First-principles data

crystal & symmetry & system & functional & remark & result \\
\hline
ZrAl3-type MgPd3 & - & cadmium-on-palladium substitution (site 1 of 3), 16.7% Cd & r2SCAN meta-GGA & - & cell length a 4.235 Å; cell length c 14.10 Å; mean dopant-site bond length (CN = 12) 2.838 Å \\
indium gallium nitride InGa2N3 & No. 119 & under +2% of biaxial strain in the (001) plane (on the ordered crystal's own axes) & DFT (PBEsol) & - & calculated largest spacing between adjacent energy levels near the Fermi level 0.645 eV; calculated gap between the highest occupied and lowest unoccupied levels 0.645 eV \\
HgPBr & No. 8 & - & PET-OMat-S (machine-learned potential) & doubtful: it includes the strain energy of another functional's geometry & E_form -0.06 eV/atom \\
In6PAs3Sb2 & No. 8 & cadmium-on-indium substitution (site 2 of 6), 1 in 12 & DFT (PBEsol) & - & cell length a 5.862 Å; b 5.740 Å; cell length c 17.19 Å; mean dopant-site bond length (CN = 5) 2.904 Å; volume change per atom -0.713 % \\
ZrNbC2 & R-3m & Mn substituting for Nb, 1 in 7 & LAK & - & average DOS within approximately ±0.4 eV of the Fermi level 0.328 states/eV per atom; total spin magnetic moment of the cell 0.001 Bohr magnetons; highest spin moment of any atom 0.000 Bohr magnetons \\
Mn3Co3Sn2 intermetallic & No. 38 & titanium-on-manganese substitution (site 1 of 2), 16.7% Ti & r2SCAN meta-GGA & doubtful & average DOS within approximately ±0.4 eV of the Fermi level 0.638 states/eV per atom; spin polarization ratio near the Fermi energy -37.85 %; total spin magnetic moment of the cell 25.72 Bohr magnetons; highest spin moment of any atom 3.370 Bohr magnetons \\
indium aluminum arsenide InAlAs2 & No. 8 & - & r2SCAN meta-GGA & - & V/N 25.5 Å^3/atom \\
Zn2SnSiO6 & No. 146 & - & DFT (PBE) & - & cell length a 5.123 Å; cell length c 13.43 Å; crystal density 6.099 g/cm^3; nearest-neighbor distance averaged over all atoms 1.883 Å; Si–neighbour distance averaged over the 6 closest atoms 1.829 Å \\
YTaGa6 intermetallic & No. 107 & (100)-oriented surface, 4.0 Å film & r2SCAN meta-GGA & doubtful: it includes the strain energy of another functional's geometry & surface energy γ 1.11 J m-2 \\
WMoS3Te & No. 31 & - & PBE+D3(BJ) & - & orientationally averaged effective hole mass (harmonic average) 0.857 m0 \\
stishovite (silica) & - & (100)-oriented surface, 12.6 Å film & r2SCAN meta-GGA & - & nearest-neighbor distance averaged over all atoms 1.739 Å; slab thickness d between the centres of the outermost atoms 12.25 Å; minimum interatomic distance 1.683 Å \\
HfTa2C3 & I4/mmm & neutral Hf-on-Ta antisite, 30-atom cell & LAK & - & average DOS within approximately ±0.4 eV of the Fermi level 0.252 states/eV per atom \\